DFT results

At the PBE0-D3(BJ)/SMD//B3LYP-D4 level, the aqueous-phase hydrolysis of the Ga-As linkage by H3O⁺ in the Ga(OH)2(H2O)-AsH2 cluster representing GaAs (microsolvated by 4 additional H2O, c(etchant) = 1 mol/L, bond hydrolysis) (remark: this method missed its lab check; the change with temperature is unreliable; the metal has fewer neighbors than in many solids, so may react far more easily than its film; the metal may hold too few waters; ωB97M-V's barriers on metals are below measured ones) shows a base-10 logarithm of the per-bond Eyring rate in s⁻¹ at 80 °C and an etchant concentration of 1 mol L⁻¹ of 3.0 and a base-10 logarithm of the per-bond Eyring rate in s⁻¹ at 160 °C and an etchant concentration of 1 mol L⁻¹ of 4.7.

According to scalar-relativistic r²SCAN, a two-atom system of uncharged B and In in free space (most stable electronic state found) has an E(HOMO) at a distance of 0.125 Å of -7.71 eV, an E(HOMO) at a distance of 0.15 Å of -7.66 eV, an E(HOMO) at a distance of 0.2 Å of -5.42 eV, an E(HOMO) at a distance of 0.25 Å of -5.46 eV, an E(HOMO) at a distance of 0.3 Å of -5.61 eV and an E(HOMO) at a distance of 0.35 Å of -5.73 eV.

According to r²SCAN with a full core hole, an O atom (neighbours Ga at 1.81 Å (which has 4 O), Ga at 1.86 Å (4 O), In at 2.08 Å (5 O)) in a-InGaZnO4 (low density, 4.75 g/cc) (no defects, quench #4, broadening = 1 eV, energy calibrated to expt. ZnO peak) (remark: such values missed their lab check; a learned potential made the glass) has an O K-edge onset energy (σ = 0.25 Mb) of 532.64 eV, an intensity-weighted mean energy of the O K-edge absorption (528–548 eV) of 538.70 eV, an energy of the 1st of 3 peaks in the oxygen K-edge X-ray absorption spectrum of 535.8 eV, a position of the 2nd of 3 oxygen K-edge absorption peaks of 539.1 eV and a photon energy at the 3rd of 3 O K-edge absorption maxima of 544.8 eV.

At the RPBE on rescaled r²SCAN geometries level, a free-standing 1.82 nm thick (111) film of Mo (space group Im-3m) (20 atomic layers) (remark: this method missed its lab check on elements' work functions) shows a workfunction ϕ of 3.79 eV.

At the r²SCAN+rVV10 level, a zero-bias MIM junction of FE HfO2(111) (Pca2_1) with Ru(0001) on both sides (6 cation planes thick, hcp Ru strained to fit the film, abrupt single-domain model, polarization counted from cubic fluorite, polarized from bottom to top, with one O vacancy just above cation plane 1 from the bottom (by its place in the cubic fluorite), on a site that is fourfold in the bulk, one per 45 Å², neutral cell, planes counted from the interface that the polarization points away from) (remark: not checked against measurements) shows a local cation–anion polar displacement normal to the interface at cation plane 1 of -0.15 angstrom, a local cation–anion polar displacement normal to the interface at cation plane 2 of 0.19 angstrom, a local cation–anion polar displacement normal to the interface at cation plane 3 of 0.18 angstrom, a local cation–anion polar displacement normal to the interface at cation plane 4 of 0.19 angstrom, a local cation–anion polar displacement normal to the interface at cation plane 5 of 0.18 angstrom and a local cation–anion polar displacement normal to the interface at cation plane 6 of 0.24 angstrom.

According to ωB97M-V/SMD//B3LYP-D4, Si–O bond scission in Si(CH3)(OH)2–OSi(OH)3 (low-k SiCOH cluster model) by HF together with H3O⁺ in water (microsolvated by 3 additional H2O, c(preassociated etchant) = 1 mol/L, associative path) (remark: this method missed its lab check) has a Gibbs free energy of the fourth transition state (Si-O bond cleavage) relative to the separated reactants at 25 °C of 39.8 kJ/mol and a free energy of the product complex with respect to the isolated reactants at 25 °C of 10.1 kJ/mol.

According to r²SCAN on r²SCAN+rVV10 geometries, the reaction Si-N + H2S → Si-SH + H-N of one molecule with one Si-N bond in amorphous-phase Si3N4 (one bond chosen as representative, 1.74 Å long, coordination 4 N at the attacked Si and 3 Si at the leaving N, angles to the bond at that N 109° and 130°) (remark: barely checked against measurements; a learned potential made the glass; other bonds change too; probably about 0.2 eV too low, to judge by coupled cluster on molecules; includes the molecule's move from another atom, where it may react more easily; the attacked bond doesn't fully break) has an activation barrier ΔE‡ referenced to the molecule's most stable precursor state at the bond of 0.92 eV.

According to r²SCAN, the (109)[010] symmetric tilt GB in C11b-structured WSi2 (remark: not checked against measurements) has a specific grain boundary energy of 2.084 J m-2 and a volume expansion per unit grain boundary area of 0.26 angstrom.

According to RPBE-D3//r²SCAN+rVV10, NF3 adsorbed on silicon (100)-(2×1) with one NH2 and one H on every dimer, the NH2 groups lined up on the same side of the row (coverage 0.85 per nm², reacted: split into N (on Si) and 3 × F (on Si), 3 F-N bonds opened) (remark: not checked against measurements; other products may be lower) has an adsorption energy of the reacted state relative to the gas-phase molecule (negative if exothermic) of -9.74 eV.

According to r²SCAN+rVV10, a free-standing (010) film of 6 cation layers cut from polar orthorhombic (Pca21) ZrO2 (polar axis c, with 1 × (O replaced by 2 Cl) on each face per 27 Å² cell) (remark: not checked against measurements) has an average bond distance in metal layer 1 counting inward from the surface (mean of top and bottom) of 2.220 angstrom, an average bond distance in metal layer 2 counting inward from the surface (mean of top and bottom) of 2.150 angstrom and an average bond distance in metal layer 3 counting inward from the surface (mean of top and bottom) of 2.150 angstrom.

According to RPBE ΔSCF on r²SCAN+rVV10 geometries, an O atom (in C5MoO5; bonded to C and Mo; one of 2 alike) of reacted Mo(CO)6 (split into C5MoO5 (on Ir and O) and CO (on Ir)) on Ir(111), with a quarter layer of O in fcc hollows (2×2) (coverage 0.98 per nm²) (remark: not checked against measurements; other products may be lower) has an O 1s XPS chemical shift (work function of the adsorbate-free surface added) from O bound to C in gas-phase molybdenum hexacarbonyl of -3.15 eV.

At the HSE06 on r²SCAN geometries level, an O atom (bonded to 4 Zn; 3.94 Å from the defect) at an O vacancy (charge +2; the missing O was bonded to 4 Zn; nearest metals Zn at 1.7 Å, Zn at 2.1 Å, Zn at 2.9 Å, Zn at 2.9 Å and Zn at 3.0 Å) in amorphous indium zinc oxide with an atomic In:Zn ratio of 1:5 (remark: such values missed their lab check; a learned potential made the glass) shows a ¹⁷O quadrupolar coupling constant C_Q of -2.11 MHz.

At the r²SCAN+rVV10+SOC level, Br adatom on a freestanding 2H-WS2 monolayer (remark: such values missed their lab check) shows a (+1/0) donor level above the valence band of -0.31 eV, a (+1/0) donor level below the conduction band of 2.02 eV, a vacuum-referenced (+1/0) charge transition level of -6.03 eV, a (0/-1) acceptor level above the valence band of 1.00 eV, a (0/-1) acceptor level below the conduction band of 0.71 eV and a vacuum-referenced (0/-1) charge transition level of -4.73 eV.

At the PBEsol + Boltzmann transport with electron-phonon scattering level, β′-ZnCu (remark: the same calculation in r2SCAN missed its lab check on Hall coefficients for a constant mean free path) shows an ordinary low-field Hall coefficient R_H at 295 K (negative for electrons) of 0.095 ×10⁻¹⁰ m³/C and a phonon-limited μ_H(295 K) of 2.3 cm²/Vs.

At the r²SCAN level, nitrogen in an interstitial position (N_{i}) in zinc-blende CdS (space group F-43m) (remark: the spin is unsure; a lower state may be missing) shows a number of unpaired electrons in the +1 charge state of 2, a number of unpaired electrons in the 0 charge state of 1, an on-site magnetic moment of N in the +1 charge state, integrated over the PAW sphere of 0.72 μ_B and an on-site magnetic moment of N in the 0 charge state, integrated over the PAW sphere of 0.50 μ_B.

According to ωB97X-D3(BJ), gaseous AlMe2(iPr)⁺ (doublet, cation of: isopropyldimethylaluminium) has a ZPVE of 4.437 eV.

According to B2GP-PLYP-D3(BJ)//ωB97X-D3(BJ), the gas-phase dissociative electron attachment e⁻ + GeMe2(OH)2 → GeMe2(OH) + OH⁻ (remark: not checked against measurements) has a thermochemical threshold at 0 K of 2.87 eV.

At the r²SCAN-D4/SMD//B3LYP-D4 level, the aqueous cleavage of the In-O bond of In(OH)2(H2O)-OIn(OH)2(H2O) (a cluster model of In2O3) by HBr (3 further explicit waters, etchant at 1 mol/L, its parts already together, a path on which the metal first binds the new group) (remark: this method missed its lab check; the change with temperature is unreliable; a structure keeps a stray imaginary mode; the metal has fewer neighbors than in many solids, so may react far more easily than its film; the metal may hold too few waters; ωB97M-V's barriers on metals are below measured ones; forms with a further bridge, which can be much lower, were left out) shows a log₁₀(k_TST/s⁻¹) per bond (80 °C, [preassociated etchant] = 1 M) of 8.3.

According to rev-vdW-DF2, SiHI adsorbed on Si-terminated IrSi(011) (axes b < a < c) has a nearest-neighbour Si_ads–Ir_surf distance of 2.33 angstrom, a nearest-neighbour I_ads–Si_surf distance of 2.77 angstrom, a length of the Si–H bond in the adsorbed state of 1.50 angstrom and a length of the Si–I bond in the adsorbed state of 2.64 angstrom.

At the r²SCAN level, an O atom (bonded to 1 Ga and 3 Zn; 3.53 Å from the defect) at an O vacancy (charge +2; the missing O was bonded to 1 In, 2 Ga and 1 Zn; nearest metals Ga at 2.4 Å, Zn at 2.5 Å, In at 2.5 Å, Ga at 2.8 Å and Ga at 3.6 Å) in amorphous In-Ga-Zn oxide (In:Ga:Zn = 1:2:1) (remark: such values missed their lab check; a learned potential made the glass) shows a ¹⁷O quadrupolar coupling constant C_Q of -3.06 MHz and a η_Q of 0.12.

At the transition-state theory on r²SCAN+rVV10 level, the reaction Si (second layer) + Ge (top layer) → Si (top layer) + Ge (second layer) (direct exchange between the top two layers; the two bonded atoms swap places directly, with no adatom or vacancy to help) on clean (001) surface of germanium with 2×1 periodicity (2.56 nm² surface cell) (remark: not checked against measurements) shows a log k (base 10, s⁻¹), 300 °C of -2.3, a log k (base 10, s⁻¹), 400 °C of 0.1 and a log k (base 10, s⁻¹), 500 °C of 1.9.

At the HSE06 level, a missing silicon atom near the interface of pseudomorphic Si0.75Ge0.25 on Si(001) (depth 2.0 Å in Si (interface 1), site coordinated by 4 Si) (remark: one site in one model) shows a net spin moment of the cell at charge 0 of 0.00 μ_B and a closest Si–Si distance across the vacancy at charge 0 of 2.87 angstrom.

According to r²SCAN-D4//ωB97X-D3(BJ), the gas-phase dissociation TiMeF3 → TiMeF2 + F (remark: not checked against measurements) has a bond dissociation energy at 0 K of 6.29 eV.

According to optB88-vdW//rev-vdW-DF2, B2 adsorbed on Al/Rh-terminated RhAl(110) (remark: the same calculation in rev-vdW-DF2 missed its lab check) has a ΔE_f [BH3(g)/H2(g) reference] of -0.38 eV.

At the r²SCAN level, the polar Pca2₁ phase of Hf0.5Zr0.5O2 with 12.5 cat.% Bi and compensating vacancies on 3.12% of O sites (relaxed lattice parameters and positions (zero stress), one Hf14Zr14Bi4O62 SQS, no configurational averaging) (remark: not checked against measurements) shows an a-axis lattice parameter of 5.348 angstrom, a b lattice parameter of 5.107 angstrom and a unit-cell parameter c of 5.135 angstrom.

According to LDA, h-BN-like ZnO with 66.7% Mg substitution on the cation sublattice, layers constrained to be planar (Mg32Zn16O48 SQS supercell, one configuration, coherent with wurtzite (0001) at +2% biaxial strain) (remark: not checked against measurements) has an a-axis lattice parameter of 3.293 angstrom and a unit-cell parameter c of 4.365 angstrom.

At the ωB97M(2) with measured sublimation enthalpies level, the reaction Rh(EtCp)(cod)(g) + 0.9911 chd(g) → Rh(s) + 2.743 cyclo[C(CHCH3)CHCHCHCH](g) + 1.746 CH4(g) (chd: 1,3-cyclohexadiene, cod: 1,5-cyclooctadiene) (remark: the same calculation in ωB97M-V missed its lab check) shows a 298 K reaction enthalpy of 1.58 eV.

According to B2GP-PLYP-D3(BJ)//ωB97X-D3(BJ), gaseous CH3CCl3 (name: 1,1,1-trichloroethane) has a vertical ionization energy of 11.02 eV.

According to HISS, substitutional beryllium on the hafnium site (Be_{Hf}) in baddeleyite-type HfO2 (total magnetic moment 1 μB for q = -1 and 0 μB for q = -2) (remark: it has rearranged away from the named sites; one charge is never the lowest (negative U); the host also self-traps holes; such barriers missed their lab check, and real ones can be far lower) has a hole capture barrier from Marcus theory (initial charge state -2) of 0.00 eV.

At the RPBE on r²SCAN geometries level, aluminum diffusing by the vacancy mechanism in W (space group Im-3m) (W-site substitutional–vacancy pair, vacancy also on the W site) (remark: not checked against measurements) shows an E_m (3D) of 1.88 eV, a highest transition-state energy among the impurity hops, referenced to the ground-state impurity–vacancy complex of 0.54 eV and a solute–vacancy binding enthalpy at 0 K (positive when the pair is bound) of 0.22 eV.

According to HSE06 on r²SCAN geometries, an O atom (bonded to 2 Ga and 1 Zn at 1.84 to 2.05 Å) in amorphous In-Ga-Zn-O (In:Ga:Zn = 1:3:2) (pristine structure from quench run 4) (remark: such values missed their lab check; a learned potential made the glass) has a ¹⁷O quadrupolar coupling constant C_Q of 6.64 MHz.

According to HSE06 ΔSCF on r²SCAN geometries, an O atom (neighbours In at 2.11 Å (which has 5 O), In at 2.18 Å (6 O), In at 2.18 Å (6 O), In at 2.46 Å (6 O)) in amorphous In-Ga-Zn-O (In:Ga:Zn = 2:1:2) (pristine structure from quench run 2) (remark: not checked against measurements; a learned potential made the glass) has a ΔE_B(O 1s) with respect to the pristine-film O average of -0.14 eV.